isolated In⁰–Pt⁰ atom pair, lowest electronic state found, the interaction energy over the bare nuclei's repulsion by scalar-relativistic r2SCAN (remark: not checked against measurements) -> Coulomb screening factor for atoms 0.4 Å apart 0.0609, Coulomb screening factor for atoms 0.45 Å apart 0.0476, Coulomb screening factor for atoms 0.5 Å apart 0.0380, Coulomb screening factor for atoms 0.6 Å apart 0.0252, Coulomb screening factor for atoms 0.7 Å apart 0.0169, Coulomb screening factor for atoms 0.8 Å apart 0.0114
β-Si3N4, As_{Si} defect, net spin 0 μB at charge +1 and 1 μB at charge 0 by HSE06 (remark: one charge is never the lowest (negative U); such barriers missed their lab check, and real ones can be far lower) -> height of the crossing point above the initial-state minimum in the configuration coordinate diagram, electron capture at q = +1 0.22 eV, Marcus electron-capture barrier, q = +1 0.06 eV, height of the crossing point above the initial-state minimum in the configuration coordinate diagram, hole capture at q = 0 0.92 eV, Marcus barrier for hole capture in charge state 0 0.79 eV
monoclinic HfO2 [P21/c], Co on Hf's site, charge 0, spin 5/2, about C1 symmetry, nucleus: O with 3 Hf at 2.13 to 2.25 Å and 1 Co at 2.14 Å, 2.14 Å from the atom with the most spin by HSE06 (remark: a lower, rearranged state exists) -> isotropic hyperfine parameter a for ¹⁷O -8.51 MHz, anisotropic ¹⁷O hyperfine coupling constant b (A∥ = a + 2b) -2.51 MHz, eQV_zz/h at the ¹⁷O nucleus -1.46 MHz, quadrupole asymmetry parameter 0.68, site spin magnetisation (Voronoi-cell integration) 0.076 electrons, l = 0 projected spin population in the atom's PAW sphere 0.005 electrons
the reaction CH3C(O)2CHC(CH)O* → CH3C(O)2CC(CH)O* + H* on Ru(10-15) by optB88-vdW//rev-vdW-DF2 (remark: not checked against measurements) -> reaction energy for separately adsorbed reactants and products -0.25 eV
amorphous InGaZnO4 cooled from the melt at 270 K/ps, O atom (bonded to 1 In and 2 Ga at 1.92 to 2.14 Å), defect-free, quenched sample 2 by r2SCAN with semicore states (remark: such values missed their lab check; a learned potential made the glass; the sign means little, as η is near 1) -> ¹⁷O C_Q -3.40 MHz
amorphous phase of Al2O3, reaction Al-O + CH3OH → Al-OCH3 + H-O of one molecule with one Al-O bond, at one 1.81 Å bond picked as typical, with the attacked Al bonded to 4 O, and the leaving O to 4 Al at angles of 105°, 106° and 109° to the bond by r2SCAN+rVV10 (remark: this method missed its lab check on reaction energies; a learned potential made the glass; other bonds change too; the search is unsure in glasses with a metal; includes a lasting rearrangement of the glass) -> overall reaction energy from the free gas molecule and guest-free glass to the product (negative if downhill) 4.13 eV
InP, In_{i} defect, charge +2, spin 1/2, about Td symmetry, nucleus: P with 5 In at 2.62 to 2.69 Å, 2.62 Å from the atom with the most spin, mean of 4 alike by PBEsol on HSE06 geometries (remark: the isotropic part lacks core polarization; in a test radical the isotropic part was over 25% off the all-electron value) -> ³¹P isotropic hyperfine interaction a_iso 148 MHz, ³¹P anisotropic hyperfine coupling constant b (A∥ = a + 2b) 10.2 MHz
TaCl2* → TaCl* + Cl* on the Si-terminated TaSi2(10-12) surface by RPBE//rev-vdW-DF2 -> forward activation barrier from the adsorbed reactant 0.05 eV
amorphous SiO2 with 4.1 OH per nm², etch step (*O)SiF3 + SF4(g) → *OSF3 + SiF4(g) (SF4 breaking the last Si-O back bond; once the site has reacted with 2 HF), at the Si that starts bonded to F at 1.56, F at 1.57, F at 1.57 and O at 1.60 Å, whose 1.60 Å bond breaks, 1.45 nm² cell by transition-state theory on HSE06-D3(BJ)//r2SCAN+rVV10 with a ωB97M-V cluster correction (remark: r2SCAN+rVV10 missed its lab check on barriers; one patch of a glass that a learned potential made; one site of one small amorphous model; the products lie above the transition state; the surface is metastable, as it has a lower form) -> common logarithm of the rate in s⁻¹ per empty site for crossing the barrier from the gas at 1 Torr and 25 °C -3.9, common logarithm of the rate in s⁻¹ per empty site for crossing the barrier from the gas at 1 Torr and 250 °C -2.1, common logarithm of the rate in s⁻¹ per empty site for crossing the barrier from the gas at 1 Torr and 600 °C -1.0, log10(k/s⁻¹) for barrier crossing from the adsorbed state at 25 °C 0.9, log10(k/s⁻¹) for barrier crossing from the adsorbed state at 250 °C 5.2, log10(k/s⁻¹) for barrier crossing from the adsorbed state at 600 °C 7.6
F_O in amorphous In-Ga-Zn-O (In:Ga:Zn = 1:3:6), at an O site originally bonded to Ga at 1.82 Å, Zn at 1.87 Å, Zn at 1.94 Å, Fermi level at the conduction band minimum, against ½F2 and ½O2 by HSE06 (relaxed in HSE06) (remark: a learned potential made the glass; not checked against measurements; one site in one model) -> E_f (q = +1) -0.39 eV, E_f (q = -1) 0.75 eV
amorphous multicomponent oxide with In, Ga and Zn cations in a mole ratio of 2:1:3, 13 O atoms (those within 4 Å of the defect) at an O vacancy (charge 0; the missing O was bonded to 1 In, 2 Ga and 1 Zn; nearest metals Ga at 1.5 Å, In at 1.9 Å, Zn at 2.0 Å, Ga at 2.4 Å and In at 3.2 Å) by r2SCAN (remark: not checked against measurements; a learned potential made the glass) -> mean O 1s binding energy shift in the initial-state approximation, relative to the same atoms without the defect -0.02 eV
TiAlN2 [I4_1/amd], V_{Ti}^{×} defect, reconstructed, with one Al atom moved from its own site to a site of Ti, removed Ti referred to the pure element by r2SCAN+rVV10 on rescaled r2SCAN geometries (remark: not checked against measurements) -> E_f 2.36 eV
the gas-phase dissociation GaOBr → GaO + Br by B2GP-PLYP-D3(BJ)//ωB97X-D3(BJ) (remark: not checked against measurements) -> bond dissociation energy D_0 3.39 eV
a vacancy of S in free-standing monolayer 2H-WS2 by HSE06 -> thermodynamically stable charge state with the Fermi level at mid-gap 0.00 e, most positive thermodynamically stable charge 0.00 e, lower end of the range of stable charges -1 e
antipolar o-HfO2 (Pbca) with Si substituted at 6.25% of the cation sites, stress-free, one quasi-random Hf30Si2O64 cell by HSE06 on r2SCAN+rVV10 geometries (remark: not checked against measurements) -> highest occupied level relative to that of the polar Pca2_1 phase, aligned at the anions 0.15 eV, ΔE_CBM vs polar Pca21 phase (anion alignment) -0.39 eV
aqueous conversion of [Pb(C3H4N2)(OH)(H2O)2]⁺ (seesaw, singlet, ligand bound by 1 ring N, protonated at ring N) to [Pb(C3H3N2)(H2O)3]⁺ (seesaw, singlet, ligand bound by 1 ring N), balanced by liquid water; ligand, in any protonation state: imidazole by r2SCAN-D4/SMD//B3LYP-D4 with no outer waters (remark: not checked against measurements) -> standard Gibbs free energy change at 25 °C 22.5 kJ/mol